Simulation summary

[rev-vdW-DF2] adlayer of hydrogen atoms on the Si/Ti-terminated (131) facet of TiSi2 in the C54 structure (unit cell with a < b < c), periodic surface cell of 1.11 square nanometres: work function (0.9 per nm²) = 4.42 eV, mean Bader charge per adsorbate (0.9 per nm²) = -0.51 e, work function (2.7 per nm²) = 4.35 eV, mean Bader charge per adsorbate (2.7 per nm²) = -0.58 e, work function (5.4 per nm²) = 4.49 eV, mean Bader charge per adsorbate (5.4 per nm²) = -0.58 e
[r²SCAN] Au (gold) [#225], freestanding 3.06 nm thick membrane with (110) surface orientation, made, 21-layer slab (remark: this method missed its lab check on elements' work functions): work function = 4.96 eV
[r2SCAN+rVV10] initially clean Al(110) after adsorption of 4.4 F atoms per nm², in-plane supercell area: 0.90 nm2 (remark: a rebuilt layer, which a real surface needn't reach; this method missed its lab check on level shifts): work function = 4.95 eV, change in work function from the unmodified surface = 0.78 eV
[rev-vdW-DF2//r2SCAN+rVV10] initially bare Cu(111), after adsorbing 27.3 O per nm², 0.66 nm² cell (remark: a rebuilt layer, which a real surface needn't reach; its electronic state is in doubt; r2SCAN+rVV10 missed its lab check on level shifts): work function = 5.68 eV, change in work function from the unmodified surface = 0.62 eV
[PBEsol on rescaled r2SCAN geometries] Ir (iridium) [#225], freestanding 0.68 nm thick membrane with (110) surface orientation, made, slab of 5 atomic layers, ordered F adlayer (9.5 atoms/nm²) on the top surface (remark: this method missed its lab check on elements' work functions): work function (mean of the top and bottom faces) = 6.22 eV
[r2SCAN+rVV10] pseudomorphic Rh/Fe(100), 1 atomic layer: work function = 4.41 eV, shortest distance from the first layer to substrate Fe = 2.49 Å, Bader charge per atom of the first layer = -0.43 e, magnitude of the top layer's Hirshfeld spin moment per atom = 1.17 μB, top layer's d-band centre relative to the Fermi level = -1.72 eV
[r2SCAN+rVV10] pseudomorphic Pd/Mo(110), 1 atomic layer: work function = 4.48 eV, shortest distance from the first layer to substrate Mo = 2.69 Å, Bader charge per atom of the first layer = -0.35 e, magnitude of the top layer's Hirshfeld spin moment per atom = 0.00 μB, top layer's d-band centre relative to the Fermi level = -2.55 eV
[RPBE on rescaled r2SCAN geometries] Nb (niobium) [#229], freestanding 0.63-nm-diameter nanowire oriented along the [110] direction, 8 atoms per unit cell (remark: this method missed its lab check on elements' work functions): work function = 3.49 eV
[RPBE//r2SCAN+rVV10] initially bare Ru(10-10), after adsorbing 17.4 O per nm², 0.92 nm² cell (remark: a rebuilt layer, which a real surface needn't reach; r2SCAN+rVV10 missed its lab check on level shifts; r2SCAN+rVV10's magnetism here may be an artefact): work function = 5.71 eV, change in work function from the unmodified surface = 1.15 eV
[RPBE//r2SCAN+rVV10] Mo(110), with half a layer of O in threefold hollows (2×1), in-plane supercell area: 1.12 nm2: work function = 4.89 eV
[RPBE on rescaled PBEsol geometries] Co (cobalt) [#225], freestanding 1.8 nm thick membrane with (111) surface orientation, made, 9-layer slab (remark: this method missed its lab check on elements' work functions): work function = 4.81 eV
[r2SCAN+rVV10] pseudomorphic Al on 1L-WSe2, 1 atomic layer: work function = 3.62 eV, shortest distance from the first layer to substrate Se = 2.74 Å, Bader charge per atom of the first layer = 0.23 e, magnitude of the top layer's Hirshfeld spin moment per atom = 0.00 μB
[PBEsol on rescaled r2SCAN geometries] CoSi [P213], free-standing 1.21 nm diameter [100] nanowire, 48 atoms per repeat, as Co24Si24 (remark: this method missed its lab check on elements' work functions): work function = 4.71 eV
[RPBE on rescaled PBEsol geometries] Pt [Fm-3m], free-standing 1.18 nm thick (100) film, 6 atomic layers (remark: this method missed its lab check on elements' work functions): work function = 5.51 eV
[rev-vdW-DF2] CHC-covered Hf/N-terminated HfN(100), periodic surface cell of 1.03 square nanometres (remark: the surface itself rearranges; at best metastable in rev-vdW-DF2; the program warned about an electronic state): work function (11.7 per nm²) = 3.77 eV, mean Bader charge per adsorbate (11.7 per nm²) = -0.64 e
[r2SCAN+rVV10] pseudomorphic Au/Re(0001), 3 ML coverage: work function = 5.38 eV, shortest distance from the first layer to substrate Re = 2.87 Å, Bader charge per atom of the first layer = -0.15 e, magnitude of the top layer's Hirshfeld spin moment per atom = 0.00 μB, top layer's d-band centre relative to the Fermi level = -3.80 eV